Relaxed structures from a DFT study of a free-standing (001) film of 6 cation layers cut from polar orthorhombic (Pca21) Hf0.5Zr0.5O2; polar axis c, Hf and Zr in alternate planes, 1×2 cell, with 2 × (OH⁻ added on the positive face and H⁺ added on the negative face), doped with 1 Ca for Hf and 1 O vacancy per 53 Å² cell

They can include metastable forms, forms that only their symmetry keeps from distorting, and reference structures, such as a clean host or a free molecule. Many lattices were held, and may come from another functional. Learned potentials proposed many of the starting structures, and made any amorphous part.

A film (1 Ca, 4 H, 11 Hf, 49 O and 12 Zr atoms), relaxed in r2SCAN+rVV10:
77
Lattice="5.0381 0 0 -0.0032 10.4978 0 0 0 30.5" pbc="T T F"
H 1.486 1.859 7.012
O 2.114 1.219 7.379
O 2.68 4.148 7.432
H 3.448 4.758 7.387
O 4.682 5.957 8.06
O 0.61 8.579 8.144
O 0.284 3.172 8.287
O 4.383 0.55 8.655
Zr 3.537 2.405 8.67
Hf 1.185 4.875 8.748
Hf 1.172 10.399 8.782
Zr 4.055 7.677 8.852
O 2.357 6.456 9.722
O 2.762 9.152 9.746
O 2.178 1.268 9.992
O 2.681 3.829 9.977
O 0.385 4.594 10.66
O 4.683 7.175 10.664
O 0.44 9.783 10.709
O 4.508 2.048 10.805
Hf 3.701 0.193 11.114
Zr 1.495 8.024 11.133
Hf 3.621 5.331 11.196
Zr 1.299 2.738 11.281
O 2.336 6.561 12.383
O 2.814 9.195 12.356
O 2.311 1.281 12.469
O 2.726 3.966 12.481
O 4.673 0.587 13.093
O 4.66 5.83 13.067
O 0.5 8.442 13.096
O 0.442 3.223 13.202
Zr 3.701 2.368 13.709
Hf 1.358 5.033 13.745
Zr 3.774 7.649 13.68
Hf 1.382 10.25 13.685
O 2.355 6.43 14.947
O 2.779 9.073 14.928
O 2.325 1.162 14.979
O 2.756 3.823 14.986
O 4.639 1.899 15.63
O 0.403 4.536 15.601
O 4.69 7.132 15.583
O 0.41 9.772 15.563
Hf 3.727 0.101 16.226
Zr 1.346 2.738 16.21
Hf 3.7 5.369 16.236
Zr 1.409 7.985 16.207
O 2.321 1.315 17.49
O 2.723 3.949 17.487
O 2.376 6.568 17.496
O 2.783 9.211 17.457
O 0.394 3.219 18.147
O 4.727 5.84 18.104
O 0.445 8.508 18.06
O 4.703 0.643 18.163
Zr 3.632 2.439 18.688
Zr 3.797 7.621 18.735
Hf 1.409 10.268 18.747
Hf 1.376 4.974 18.84
O 2.777 9.009 19.91
O 2.865 3.842 19.998
O 2.376 6.436 20.027
O 2.483 1.12 20.055
O 0.428 4.492 20.641
O 0.417 9.729 20.552
O 4.773 7.147 20.745
Zr 3.738 5.306 21.219
Zr 1.578 8.044 21.26
Hf 3.732 10.492 21.254
Ca 1.492 2.712 21.588
O 4.517 1.667 21.882
O 2.567 9.423 22.435
H 3.847 3.106 22.567
O 2.403 6.558 22.559
O 3.321 3.942 22.7
H 2.593 6.708 23.488

A film (1 Ca, 4 H, 11 Hf, 49 O and 12 Zr atoms), relaxed in r2SCAN+rVV10:
77
Lattice="5.0381 0 0 -0.0032 10.4978 0 0 0 30.7" pbc="T T F"
H 1.495 1.822 7.004
O 2.12 1.184 7.381
O 2.686 4.114 7.429
H 3.454 4.724 7.383
O 4.689 5.925 8.058
O 0.617 8.547 8.15
O 0.29 3.139 8.289
O 4.387 0.517 8.654
Zr 3.543 2.373 8.669
Hf 1.192 4.844 8.745
Hf 1.176 10.369 8.784
Zr 4.059 7.643 8.851
O 2.365 6.425 9.715
O 2.768 9.12 9.751
O 2.185 1.237 9.993
O 2.689 3.799 9.974
O 0.393 4.567 10.659
O 4.689 7.146 10.665
O 0.445 9.756 10.713
O 4.515 2.017 10.805
Hf 3.706 0.164 11.117
Zr 1.498 7.996 11.133
Hf 3.626 5.301 11.195
Zr 1.307 2.709 11.279
O 2.34 6.533 12.37
O 2.816 9.169 12.363
O 2.316 1.252 12.475
O 2.734 3.936 12.478
O 4.679 0.554 13.096
O 4.661 5.809 13.069
O 0.507 8.417 13.113
O 0.444 3.196 13.189
Zr 3.716 2.335 13.711
Hf 1.357 5.002 13.737
Zr 3.769 7.627 13.677
Hf 1.387 10.227 13.696
O 2.355 6.41 14.918
O 2.783 9.052 14.943
O 2.337 1.138 14.988
O 2.765 3.789 14.98
O 4.67 1.861 15.625
O 0.416 4.511 15.595
O 4.678 7.121 15.593
O 0.416 9.752 15.596
Hf 3.728 0.097 16.241
Zr 1.384 2.709 16.229
Hf 3.691 5.323 16.215
Zr 1.397 7.955 16.194
O 2.348 6.532 17.429
O 2.353 1.29 17.518
O 2.741 3.93 17.5
O 2.787 9.182 17.482
O 0.395 3.197 18.107
O 4.7 5.84 18.052
O 4.686 0.55 18.199
O 0.488 8.461 18.15
Zr 3.766 7.611 18.655
Zr 3.705 2.406 18.836
Hf 1.332 4.934 18.764
Hf 1.424 10.272 18.756
O 2.34 6.429 19.871
O 2.333 1.114 20.044
O 2.787 3.89 20.024
O 2.855 9.022 20.025
O 0.362 4.617 20.639
O 4.689 7.123 20.605
O 4.619 1.87 20.698
O 0.535 9.715 20.734
Hf 3.832 0.095 21.035
Zr 1.457 7.814 21.092
Zr 3.619 5.382 21.207
Ca 1.444 2.788 21.466
O 2.467 6.851 22.42
O 3.027 4.088 22.761
O 3.11 0.019 22.862
H 2.736 4.61 23.516
H 3.258 10.075 23.696

A film (1 Ca, 4 H, 11 Hf, 49 O and 12 Zr atoms), relaxed in r2SCAN+rVV10:
77
Lattice="5.0381 0 0 -0.0032 10.4978 0 0 0 30.5" pbc="T T F"
H 1.457 1.922 7.022
O 2.083 1.281 7.392
O 2.648 4.209 7.445
H 3.415 4.82 7.398
O 4.65 6.02 8.071
O 0.579 8.642 8.158
O 0.252 3.234 8.3
O 4.35 0.613 8.67
Zr 3.506 2.469 8.684
Hf 1.152 4.938 8.76
Hf 1.14 10.464 8.795
Zr 4.024 7.739 8.863
O 2.325 6.519 9.732
O 2.73 9.215 9.758
O 2.144 1.332 10.004
O 2.648 3.894 9.989
O 0.351 4.66 10.672
O 4.649 7.24 10.677
O 0.408 9.85 10.723
O 4.474 2.114 10.817
Hf 3.668 0.258 11.126
Zr 1.46 8.09 11.144
Hf 3.586 5.396 11.208
Zr 1.265 2.803 11.293
O 2.301 6.627 12.392
O 2.78 9.261 12.367
O 2.278 1.348 12.481
O 2.692 4.032 12.492
O 4.639 0.654 13.105
O 4.624 5.897 13.079
O 0.466 8.508 13.108
O 0.408 3.289 13.214
Zr 3.669 2.435 13.721
Zr 3.738 7.716 13.69
Hf 1.348 10.317 13.696
Hf 1.323 5.1 13.755
O 2.744 9.141 14.941
O 2.291 1.229 14.991
O 2.722 3.89 14.997
O 2.319 6.498 14.956
O 4.605 1.967 15.642
O 0.368 4.605 15.612
O 4.653 7.201 15.593
O 0.375 9.841 15.574
Hf 3.692 0.169 16.238
Zr 1.314 2.805 16.221
Hf 3.664 5.438 16.245
Zr 1.371 8.054 16.217
O 2.289 1.383 17.502
O 2.688 4.016 17.498
O 2.341 6.638 17.502
O 2.749 9.281 17.471
O 4.69 5.912 18.11
O 0.41 8.578 18.072
O 4.67 0.712 18.18
O 0.359 3.287 18.154
Zr 3.598 2.506 18.699
Zr 3.76 7.693 18.741
Hf 1.335 5.043 18.847
Hf 1.378 10.337 18.766
O 2.735 9.068 19.925
O 2.839 3.921 20.009
O 2.347 6.498 20.028
O 2.44 1.201 20.072
O 0.392 4.563 20.642
O 0.385 9.788 20.568
O 4.737 7.199 20.759
Hf 3.697 5.378 21.206
Zr 3.704 0.063 21.304
Zr 1.538 8.097 21.265
Ca 1.462 2.808 21.595
O 4.492 1.74 21.91
O 2.402 6.598 22.54
O 2.51 9.468 22.46
H 3.829 3.206 22.583
O 3.307 4.042 22.701
H 2.579 6.7 23.478

A film (1 Ca, 4 H, 11 Hf, 49 O and 12 Zr atoms), relaxed in r2SCAN+rVV10:
77
Lattice="5.0381 0 0 -0.0032 10.4978 0 0 0 31.1" pbc="T T F"
H 1.984 1.377 6.993
O 2.16 1.283 7.933
H 3.217 5.12 7.903
O 2.461 4.522 8.058
O 0.004 9.221 8.221
O 4.814 6.354 8.435
O 0 3.57 8.646
Zr 3.352 2.744 9.095
Hf 1.047 0.007 9.269
Hf 0.983 5.146 9.45
Zr 4.125 7.919 9.458
O 4.545 1.194 9.83
O 2.534 9.265 10.07
O 2.518 6.581 10.333
O 2.132 1.37 10.552
O 2.603 3.917 10.574
O 0.079 9.376 10.833
O -0.001 6.791 10.966
O 0.163 4.221 11.202
Hf 3.637 0.269 11.547
Hf 3.64 5.411 11.784
Zr 1.492 8.093 11.765
Zr 1.364 2.724 12.027
O 0.036 1.19 12.639
O 2.946 9.213 12.722
O 2.657 1.416 13.031
O 2.378 6.626 12.991
O 2.762 4.038 13.082
O 0.441 8.549 13.482
O 4.747 5.898 13.567
O 0.565 3.337 13.875
Zr 3.808 2.505 14.35
Zr 3.814 7.75 14.265
Ca 1.345 10.477 14.344
Hf 1.409 5.161 14.384
O 2.93 9.128 15.55
O 2.604 1.325 15.619
O 2.921 3.918 15.623
O 2.481 6.502 15.557
O 4.987 1.738 15.936
O 4.867 7.137 16.052
O 0.532 4.58 16.207
O 0.504 9.768 16.463
Zr 1.509 2.755 16.796
Hf 3.836 5.447 16.842
Zr 1.507 8.055 16.827
Hf 3.8 0.17 16.885
O 2.442 1.377 18.131
O 2.489 6.62 18.091
O 2.878 9.242 18.124
O 2.891 4.026 18.239
O 0.463 3.229 18.517
O 4.87 5.99 18.594
O 4.749 0.731 18.785
O 0.529 8.506 18.836
Hf 1.434 5.02 19.327
Hf 1.434 10.341 19.309
Zr 3.83 7.66 19.38
Zr 3.848 2.506 19.528
O 2.327 1.135 20.635
O 0 4.247 20.645
O 2.398 6.433 20.618
O 2.745 9.076 20.587
O 2.53 3.857 20.984
O 4.657 1.778 21.411
O 4.803 6.965 21.379
O 0.264 9.649 21.393
Hf 3.502 0.034 21.892
Hf 3.819 5.303 21.906
Zr 1.532 8.035 21.878
Zr 1.017 2.954 22.101
O 2.576 9.242 23.115
O 2.347 1.627 23.19
O 4.938 4.185 23.184
O 2.377 6.316 23.155
H 2.217 1.34 24.099
H 2.448 6.423 24.107

A film (1 Ca, 4 H, 11 Hf, 49 O and 12 Zr atoms), relaxed in r2SCAN+rVV10:
77
Lattice="5.0381 0 0 -0.0032 10.4978 0 0 0 30.9" pbc="T T F"
H 1.997 1.696 6.982
H 3.254 5.144 7.679
O 2.252 1.422 7.869
O 2.53 4.545 7.934
O 0.056 9.273 8.052
O 4.847 6.404 8.179
O 0.033 3.589 8.264
Hf 1.118 0.048 9.084
Zr 3.487 2.842 9.077
Hf 0.948 5.108 9.188
Zr 4.187 7.922 9.261
O 4.631 1.214 9.719
O 2.586 9.292 9.876
O 2.601 6.635 10.156
O 2.199 1.376 10.424
O 2.365 3.991 10.422
O 0.09 6.653 10.726
O 0.121 9.334 10.655
O 4.896 3.959 10.791
Hf 3.654 0.23 11.382
Hf 3.623 5.387 11.577
Zr 1.525 8.05 11.554
Zr 1.32 2.694 11.839
O 0.009 1.145 12.521
O 2.962 9.159 12.536
O 2.374 6.579 12.808
O 2.611 1.374 12.857
O 2.738 3.993 12.889
O 4.76 5.855 13.319
O 0.453 8.491 13.286
O 0.503 3.353 13.63
Zr 3.793 2.445 14.147
Zr 3.831 7.701 14.067
Hf 1.407 5.127 14.198
Ca 1.34 10.421 14.165
O 2.608 1.268 15.441
O 2.907 3.862 15.432
O 2.504 6.448 15.371
O 2.942 9.071 15.364
O 4.999 1.683 15.721
O 4.897 7.061 15.836
O 0.525 4.514 16.009
O 0.51 9.707 16.28
Zr 1.509 2.695 16.61
Zr 1.519 7.997 16.634
Hf 3.808 0.116 16.696
Hf 3.838 5.384 16.652
O 2.448 1.32 17.949
O 2.496 6.565 17.902
O 2.886 9.187 17.936
O 2.891 3.969 18.052
O 0.46 3.173 18.327
O 4.876 5.933 18.4
O 4.757 0.675 18.594
O 0.533 8.445 18.647
Hf 1.435 4.962 19.139
Hf 1.439 10.281 19.119
Zr 3.835 7.603 19.194
Zr 3.849 2.446 19.343
O 2.401 6.369 20.429
O 2.745 9.013 20.4
O 2.327 1.071 20.451
O 0.003 4.184 20.458
O 2.532 3.792 20.797
O 4.658 1.713 21.222
O 4.806 6.899 21.189
O 0.262 9.582 21.209
Hf 3.82 5.237 21.718
Zr 1.533 7.97 21.69
Hf 3.498 10.467 21.706
Zr 1.018 2.888 21.914
O 2.577 9.175 22.928
O 2.348 1.563 23.005
O 4.939 4.118 22.996
O 2.379 6.252 22.966
H 2.225 1.288 23.918
H 2.457 6.368 23.917

A film (1 Ca, 4 H, 11 Hf, 49 O and 12 Zr atoms), relaxed in r2SCAN+rVV10:
77
Lattice="5.0381 0 0 -0.0032 10.4978 0 0 0 30.1" pbc="T T F"
H 3.616 5.049 7.034
H 4.077 9.968 6.993
O 2.899 4.39 7.113
O 3.403 0.974 7.209
O 4.619 9.142 7.154
O 0.559 3.137 7.822
O 4.929 6.243 7.799
Ca 1.263 0.163 8.017
Zr 3.697 2.562 8.212
Hf 1.277 4.934 8.356
Zr 4.055 7.891 8.653
O 2.419 6.527 9.362
O 2.579 9.165 9.373
O 2.331 1.337 9.567
O 2.707 3.881 9.624
O 0.086 9.447 9.852
O 4.748 1.753 9.983
O 0.347 4.509 10.211
O 4.696 7.084 10.458
Hf 3.633 0.154 10.66
Zr 1.348 2.698 10.783
Hf 3.642 5.33 10.834
Zr 1.435 8.035 10.774
O 2.289 6.527 12.014
O 2.74 9.208 11.984
O 2.339 1.278 12.064
O 2.751 3.919 12.11
O 4.734 0.599 12.51
O 0.413 3.201 12.702
O 0.439 8.496 12.698
O 4.636 5.792 12.756
Zr 3.721 2.348 13.304
Hf 1.354 4.982 13.336
Zr 3.734 7.619 13.274
Hf 1.363 10.267 13.314
O 2.363 1.125 14.587
O 2.772 3.782 14.639
O 2.328 6.401 14.561
O 2.758 9.041 14.554
O 4.719 1.807 15.123
O 0.409 4.498 15.188
O 4.664 7.121 15.169
O 0.394 9.755 15.198
Zr 1.368 2.685 15.823
Hf 3.712 5.342 15.818
Zr 1.367 7.959 15.801
Hf 3.7 0.099 15.861
O 2.35 1.315 17.124
O 2.355 6.553 17.085
O 2.734 9.188 17.097
O 2.793 3.964 17.25
O 0.385 3.175 17.566
O 4.748 5.911 17.603
O 4.662 0.653 17.747
O 0.379 8.49 17.715
Hf 1.331 4.966 18.332
Zr 3.716 7.59 18.327
Hf 1.333 10.276 18.325
Zr 3.741 2.438 18.508
O 2.264 1.072 19.621
O 2.308 6.382 19.615
O 2.664 9.003 19.566
O 4.957 4.206 19.67
O 2.446 3.802 19.99
O 0.201 9.595 20.321
O 4.588 1.715 20.389
O 4.718 6.922 20.37
Hf 3.735 5.255 20.905
Zr 1.457 7.966 20.869
Hf 3.429 10.471 20.863
Zr 0.923 2.912 21.103
O 2.503 9.189 22.093
O 2.266 1.565 22.168
O 4.838 4.131 22.194
O 2.283 6.265 22.154
H 2.139 1.269 23.075
H 2.344 6.368 23.107

A film (1 Ca, 4 H, 11 Hf, 49 O and 12 Zr atoms), relaxed in r2SCAN+rVV10:
77
Lattice="5.0381 0 0 -0.0032 10.4978 0 0 0 30.2" pbc="T T F"
H 3.84 0.107 7.02
H 3.615 5.04 7.114
O 3.382 0.983 7.176
O 2.898 4.374 7.192
O 4.701 9.19 7.326
O 0.526 3.168 7.89
O 4.902 6.209 7.853
Ca 1.238 0.093 8.159
Zr 3.711 2.617 8.308
Hf 1.278 4.983 8.442
Zr 4.109 7.967 8.653
O 2.401 6.521 9.442
O 2.616 9.18 9.466
O 2.384 1.36 9.606
O 2.744 3.885 9.689
O 4.786 1.754 10.008
O 0.133 9.486 9.994
O 0.37 4.502 10.281
O 4.73 7.095 10.503
Hf 3.658 0.158 10.746
Zr 1.46 8.033 10.842
Zr 1.378 2.704 10.851
Hf 3.67 5.371 10.891
O 2.367 1.292 12.126
O 2.321 6.538 12.093
O 2.768 9.219 12.068
O 2.779 3.934 12.17
O 4.764 0.619 12.578
O 0.442 3.21 12.761
O 4.669 5.805 12.815
O 0.47 8.499 12.788
Zr 3.764 7.629 13.348
Zr 3.75 2.366 13.376
Hf 1.385 4.992 13.402
Hf 1.389 10.273 13.386
O 2.357 6.407 14.634
O 2.788 9.051 14.631
O 2.393 1.135 14.653
O 2.798 3.791 14.707
O 4.748 1.818 15.193
O 4.692 7.127 15.244
O 0.433 4.503 15.251
O 0.423 9.766 15.272
Hf 3.728 0.109 15.932
Zr 1.398 2.694 15.894
Hf 3.741 5.349 15.892
Zr 1.398 7.967 15.871
O 2.379 1.323 17.194
O 2.383 6.562 17.159
O 2.765 9.197 17.171
O 2.82 3.972 17.323
O 0.412 3.186 17.635
O 4.777 5.918 17.676
O 4.692 0.663 17.821
O 0.409 8.499 17.786
Hf 1.36 4.975 18.406
Zr 3.748 7.6 18.398
Hf 1.363 10.284 18.396
Zr 3.772 2.446 18.584
O 2.694 9.01 19.639
O 2.296 1.079 19.691
O 4.983 4.211 19.742
O 2.338 6.39 19.688
O 2.472 3.81 20.065
O 4.749 6.93 20.441
O 0.232 9.602 20.394
O 4.618 1.724 20.466
Zr 1.489 7.974 20.944
Hf 3.46 10.478 20.935
Hf 3.763 5.265 20.976
Zr 0.95 2.923 21.182
O 2.291 1.57 22.242
O 2.311 6.272 22.226
O 2.535 9.197 22.167
O 4.866 4.144 22.269
H 2.155 1.261 23.143
H 2.367 6.368 23.18

A film (1 Ca, 4 H, 11 Hf, 49 O and 12 Zr atoms), relaxed in r2SCAN+rVV10:
77
Lattice="5.0381 0 0 -0.0032 10.4978 0 0 0 30.2" pbc="T T F"
H 3.804 0.189 7.022
H 3.578 5.122 7.118
O 3.347 1.065 7.178
O 2.861 4.456 7.194
O 4.664 9.272 7.325
O 0.49 3.249 7.893
O 4.863 6.291 7.852
Ca 1.2 0.175 8.16
Zr 3.675 2.699 8.311
Hf 1.24 5.066 8.443
Zr 4.07 8.048 8.652
O 2.362 6.604 9.442
O 2.577 9.262 9.466
O 2.345 1.444 9.606
O 2.705 3.968 9.691
O 4.746 1.837 10.011
O 0.093 9.569 9.995
O 0.33 4.585 10.282
O 4.69 7.176 10.5
Hf 3.617 0.24 10.747
Zr 1.419 8.116 10.842
Zr 1.338 2.788 10.852
Hf 3.63 5.454 10.892
O 2.321 1.374 12.126
O 2.278 6.621 12.092
O 2.724 9.301 12.068
O 2.735 4.017 12.171
O 4.717 0.702 12.58
O 0.396 3.292 12.762
O 4.624 5.889 12.815
O 0.424 8.581 12.788
Zr 3.716 7.713 13.35
Zr 3.702 2.449 13.376
Hf 1.339 5.075 13.401
Hf 1.343 10.355 13.386
O 2.308 6.491 14.634
O 2.739 9.135 14.632
O 2.343 1.219 14.653
O 2.749 3.875 14.707
O 4.697 1.901 15.193
O 4.642 7.211 15.245
O 0.384 4.587 15.25
O 0.373 9.85 15.271
Hf 3.678 0.193 15.933
Zr 1.346 2.778 15.894
Hf 3.691 5.433 15.892
Zr 1.346 8.051 15.871
O 2.327 1.408 17.194
O 2.332 6.647 17.158
O 2.713 9.282 17.171
O 2.769 4.056 17.321
O 0.36 3.27 17.634
O 4.725 6.003 17.676
O 4.64 0.747 17.82
O 0.357 8.584 17.786
Hf 1.309 5.06 18.405
Zr 3.695 7.685 18.398
Hf 1.31 10.369 18.397
Zr 3.718 2.531 18.583
O 2.642 9.096 19.639
O 2.244 1.166 19.692
O 4.935 4.298 19.742
O 2.286 6.475 19.687
O 2.424 3.895 20.062
O 4.697 7.015 20.44
O 0.179 9.688 20.393
O 4.568 1.809 20.463
Hf 3.411 0.067 20.935
Zr 1.436 8.06 20.942
Hf 3.713 5.349 20.975
Zr 0.902 3.007 21.179
O 2.246 1.661 22.24
O 2.263 6.361 22.226
O 2.481 9.283 22.166
O 4.817 4.228 22.267
H 2.126 1.372 23.15
H 2.336 6.472 23.178

A film (1 Ca, 4 H, 11 Hf, 49 O and 12 Zr atoms), relaxed in r2SCAN+rVV10:
77
Lattice="5.0381 0 0 -0.0032 10.4978 0 0 0 31.2" pbc="T T F"
H 2.955 1.401 7.015
O 2.995 1.196 7.956
H 3.881 10.058 8.019
O 2.837 4.363 8.238
O 4.496 9.352 8.291
O 0.456 3.23 8.858
O 0.155 6.546 8.876
Zr 3.608 2.82 9.202
Ca 1.132 0.233 9.287
Hf 1.329 5.008 9.37
Zr 4.059 7.921 9.747
O 2.494 6.569 10.47
O 2.563 9.25 10.486
O 2.462 1.438 10.551
O 2.709 3.95 10.717
O 4.871 1.68 10.967
O 0.079 9.442 10.955
O 0.339 4.528 11.248
O 4.705 7.121 11.579
Hf 3.647 0.199 11.732
Zr 1.349 2.735 11.822
Hf 3.677 5.37 11.939
Zr 1.459 8.055 11.859
O 2.343 1.304 13.094
O 2.298 6.55 13.111
O 2.762 9.233 13.073
O 2.765 3.939 13.191
O 4.743 0.634 13.582
O 0.417 3.234 13.738
O 0.462 8.524 13.792
O 4.652 5.815 13.856
Zr 3.733 2.378 14.37
Hf 1.377 5.003 14.417
Zr 3.753 7.65 14.354
Hf 1.378 10.294 14.384
O 2.383 1.155 15.644
O 2.346 6.427 15.645
O 2.779 9.072 15.634
O 2.787 3.807 15.716
O 4.739 1.838 16.187
O 0.425 4.518 16.261
O 4.682 7.152 16.255
O 0.417 9.787 16.275
Hf 3.72 0.128 16.93
Zr 1.387 2.709 16.9
Hf 3.733 5.371 16.896
Zr 1.39 7.987 16.879
O 2.375 1.342 18.191
O 2.377 6.582 18.166
O 2.76 9.218 18.173
O 2.816 3.993 18.329
O 0.41 3.203 18.643
O 4.772 5.939 18.679
O 4.687 0.685 18.817
O 0.405 8.52 18.794
Hf 1.356 4.997 19.41
Zr 3.743 7.62 19.404
Hf 1.357 10.305 19.397
Zr 3.766 2.466 19.585
O 2.69 9.034 20.642
O 2.293 1.103 20.689
O 4.978 4.237 20.746
O 2.332 6.413 20.693
O 2.467 3.834 21.069
O 4.743 6.955 21.444
O 0.228 9.628 21.396
O 4.613 1.748 21.466
Hf 3.458 0.006 21.937
Zr 1.484 8.001 21.945
Hf 3.757 5.29 21.98
Zr 0.944 2.948 22.183
O 2.286 1.595 23.24
O 2.308 6.302 23.231
O 2.529 9.224 23.169
O 4.861 4.169 23.272
H 2.15 1.284 24.14
H 2.369 6.403 24.185

A film (1 Ca, 4 H, 11 Hf, 49 O and 12 Zr atoms), relaxed in r2SCAN+rVV10:
77
Lattice="5.0381 0 0 -0.0032 10.4978 0 0 0 31" pbc="T T F"
H 3.413 0.998 6.991
H 0.122 8.542 7.311
O 3.145 1.131 7.903
O 4.868 9.123 8.021
O 2.888 4.352 8.072
O 0.524 3.188 8.702
O 0.133 6.448 8.682
Zr 3.669 2.804 9.042
Ca 1.186 0.252 9.06
Hf 1.378 4.98 9.201
Zr 4.133 7.895 9.589
O 2.53 6.562 10.297
O 2.637 9.236 10.276
O 2.476 1.428 10.4
O 2.757 3.938 10.556
O 0.127 9.451 10.736
O 4.891 1.701 10.821
O 0.385 4.518 11.087
O 4.777 7.105 11.38
Hf 3.69 0.204 11.547
Zr 1.392 2.73 11.661
Zr 1.519 8.065 11.67
Hf 3.72 5.362 11.764
O 2.392 1.303 12.931
O 2.352 6.563 12.931
O 2.807 9.238 12.885
O 2.811 3.945 13.024
O 4.789 0.636 13.409
O 0.466 3.234 13.586
O 0.5 8.531 13.591
O 4.7 5.824 13.674
Zr 3.778 2.379 14.2
Hf 1.421 5.009 14.244
Zr 3.797 7.656 14.179
Hf 1.421 10.297 14.206
O 2.423 1.158 15.474
O 2.832 3.811 15.546
O 2.389 6.432 15.469
O 2.817 9.075 15.454
O 4.778 1.841 16.02
O 0.469 4.526 16.09
O 4.725 7.156 16.075
O 0.453 9.788 16.092
Zr 1.428 2.715 16.726
Hf 3.774 5.375 16.722
Zr 1.429 7.992 16.704
Hf 3.761 0.132 16.756
O 2.414 1.347 18.019
O 2.418 6.587 17.99
O 2.798 9.223 17.997
O 2.858 3.998 18.156
O 0.451 3.208 18.47
O 4.812 5.946 18.504
O 4.727 0.688 18.643
O 0.443 8.527 18.616
Hf 1.396 5.002 19.235
Zr 3.781 7.625 19.229
Hf 1.397 10.311 19.224
Zr 3.804 2.47 19.409
O 2.332 1.109 20.516
O 2.373 6.419 20.517
O 2.73 9.04 20.467
O 5.021 4.244 20.572
O 2.51 3.84 20.895
O 0.268 9.634 21.221
O 4.654 1.753 21.29
O 4.784 6.961 21.27
Hf 3.498 0.011 21.762
Hf 3.8 5.294 21.806
Zr 1.522 8.006 21.771
Zr 0.988 2.952 22.007
O 2.569 9.23 22.995
O 2.332 1.601 23.066
O 4.905 4.173 23.097
O 2.352 6.309 23.056
H 2.198 1.294 23.968
H 2.416 6.415 24.009
